compound	space group	method	volume [Å³ per atom]
InGaSe3	Cmc21, No. 36	PET-OMat-S+D3(BJ) (machine-learned potential)	25.6
Sc2PbZrO6	R3, No. 146	DFT-PBEsol	12.9
NbRh2Al	Fm-3m, No. 225	vdW-DF3-opt1	14.8
CdB2SiO6	R-3, No. 148	DFT-PBEsol	9.1